Computed values

According to DFT (PBEsol), the (110) surface of Ti5WCo4 in P4/mmm (6.4 Å film) has an electron work function of 4.40 eV.
According to optPBE-vdW, a thin (001)-oriented layer of Nb₂W (≈10 Å thick, Nb → Ta substitution at the outermost Nb sites) has a N(E) within ~0.2 eV of EF of 1.106 states/eV per atom.
According to DFT (PBEsol), Ba₂AuO₂I(11-20) surface in R-3m (film 10.8 angstroms in thickness) has a VBM depth below vacuum of 3.80 eV.
At the SevenNet-0 (machine-learned potential) level, Pu4As3P in Pm-3m shows an atomic volume of 24.7 Å³/atom.
According to optB88-vdW, the (110) surface of Hf5Rh4Cu in P4/mmm (6.9 Å film) has a N(E) within ~0.2 eV of EF of 0.659 states/eV per atom.
According to r2SCAN+rVV10, neutral interstitial Sc in Sc₃InO₂ in Pmmn (24 atoms per supercell, pure elements as reference) has a defect formation energy of 3.85 eV.
At the DFT (PBEsol) level, Sr2Pd2Ga in C2/c shows a N(E) within ~0.2 eV of EF of 0.356 states/eV per atom, a Voigt–Reuss–Hill shear modulus of 26.25 GPa, an aggregate Young's modulus Y (VRH) of 68.47 GPa, a νH of 0.304, an aggregate compressional wave velocity VP of 3.776 km/s and a speed of sound (shear waves, polycrystal) of 2.004 km/s.
According to PET-MAD-S 1.6 (machine-learned potential), NaRaIrH₆(110) surface in F-43m (film 8.4 angstroms in thickness) (remark: doubtful: the cells may differ in a second way, such as a distortion that only some of them made, so their differences needn't come from the stated change) has a γ_surf of 0.41 J m-2.
According to HISS, Nb₂W₂Mo(110) surface in Fmm2 (film 7.8 angstroms in thickness) has an electron work function of 3.99 eV.
At the DFT (PBEsol) level, ScNi₂Ge₃(101) surface in I4/mmm (film 7.7 angstroms in thickness) shows an electron work function of 4.69 eV.
According to DFT (PBEsol), In₂Ga₃AlSb₆ in P-4m2 has a calculated HOMO-LUMO gap of 0.000 eV.
At the r2SCAN+SOC level, Sc3Ru2Al in P4/mmm shows an atomic volume of 17.4 Å³/atom.